Compound, Space group, Case, Method, Result
tetragonal Ag2Ba2Ca, P4/mbm, -, r2SCAN, mean Bader basin volume (Ba) 33.6 Å³; mean Bader basin volume (Ca) 31.6 Å³; mean Bader basin volume (Ag) 42.5 Å³
monoclinic CdCu2GeSe3Te, Cm, -, r2SCAN+rVV10, bulk modulus 64 GPa
orthorhombic CrNb3Ru2, Cmmm, -, r2SCAN, permittivity at 633 nm (ε1) 6.3; permittivity at 633 nm (ε2) 43
tetragonal GaMg2Pt9, P4/mmm, -, r2SCAN, colour CIELAB (L*) 84; colour CIELAB (a*) -6; colour CIELAB (b*) -1; colour CIELAB (C*) 6
rhombohedral K2O6PbSe2, R-3m, -, r2SCAN, electron density of states mass 0.50 m_e; effective density of conduction states at 300 K 8.7e+18 per cm³; distance to the next conduction band 0.68 eV; hole mass 3.4 m_e; hole density of states mass 11 m_e; effective density of valence states at 300 K 8.6e+20 per cm³
tetragonal GeMgNi, I4/mmm, -, r2SCAN, mean Bader charge (Mg) 1.60 e; mean Bader charge (Ni) -0.54 e; mean Bader charge (Ge) -1.06 e
cubic BaSnO3, Pm-3m, -, r2SCAN shifted to the HSE06 gap, direct absorption at 589 nm 0.00 per μm; efficiency of an ideal solar cell 0.5 μm thick by direct absorption 4.0 %
tetragonal Br4Cs2I2Th, I4/mmm, -, r2SCAN+rVV10, electron density of states mass 16 m_e; effective density of conduction states at 300 K 1.7e+21 per cm³; distance to the next conduction band 0.06 eV; hole mass 1.5 m_e; hole density of states mass 3.2 m_e; effective density of valence states at 300 K 1.4e+20 per cm³
cubic CuInPdZr, F-43m, -, r2SCAN, interband ε2 (0.5 eV) 12; interband ε2 (0.75 eV) 27; interband ε2 (1 eV) 32; interband ε2 (1.25 eV) 28; interband ε2 (1.5 eV) 23; interband ε2 (2 eV) 13
tetragonal P2Pt7Sn, I4/mmm, -, r2SCAN, interband ε2 (0.5 eV) 52; interband ε2 (0.75 eV) 35; interband ε2 (1 eV) 48; interband ε2 (1.25 eV) 50; interband ε2 (1.5 eV) 35; interband ε2 (2 eV) 21
tetragonal BaCdFSb, P4/nmm, 121Sb Mössbauer spectrum, r2SCAN+rVV10, isomer shift against InSb (Sb) 0.51 mm/s; quadrupole coupling (Sb) -1.37 mm/s; field gradient Vzz (Sb) 3.11 ×10²¹ V/m²; field gradient's asymmetry (Sb) 0.00
orthorhombic Cu2NiSn, Pmmn, -, r2SCAN, interband ε2 (3 eV) 12; interband ε2 (5 eV) 9.5
triclinic Co5Li7O12, P-1, -, HSE06, sizes of the largest moments within atomic spheres (Co) 0.94 μB
Ni2TaAl, Fm-3m, -, r2SCAN, reflectance (450 nm) 41 %; reflectance (550 nm) 48 %; reflectance (633 nm) 41 %; reflectance (650 nm) 39 %
monoclinic Au8Cu2Pd3, P2/m, -, r2SCAN, interband ε2 (0.5 eV) 107; interband ε2 (0.75 eV) 49; interband ε2 (1 eV) 29; interband ε2 (1.25 eV) 22; interband ε2 (1.5 eV) 18; interband ε2 (2 eV) 14
cubic CdGeLi2, Fm-3m, -, r2SCAN, permittivity at 633 nm (ε1) 24; permittivity at 633 nm (ε2) 43
monoclinic Ga2Sr3, C2/c, -, r2SCAN, interband ε2 (3 eV) 6.4; interband ε2 (5 eV) 4.8
triclinic As2CO5, P1, -, HSE06, calculated band gap 5.36 eV
rhombohedral PSY2, R-3m, -, r2SCAN, states at the Fermi level 0.31 per eV per atom
La2CoSnO6, C2/m, -, r2SCAN+U shifted to the HSE06 gap, onset of direct absorption at 1 per μm 4.81 eV; calculated onset above band gap 0.60 eV; onset of direct absorption at 10 per μm 5.36 eV; direct absorption at 589 nm 0.00 per μm; efficiency of an ideal solar cell 0.5 μm thick by direct absorption 0.0 %
Ba2Ag3Sn, Fmmm, -, r2SCAN, width of hyperbolic range 0.00 eV; mean interband ε2 from 800 to 2500 nm 27
Ce4B4I5, C2/m, -, r2SCAN+rVV10, electron mass (along b) 0.094 m_e; electron mass (along c) 3.8 m_e
trigonal Cl2H2MgNiO2, P3m1, -, r2SCAN+U+rVV10, other spins edge below the valence band top 0.13 eV; other spins edge above the conduction band bottom 1.27 eV
orthorhombic RhZr3, Cmcm, -, r2SCAN, permittivity at 633 nm (ε1) -3.6; permittivity at 633 nm (ε2) 26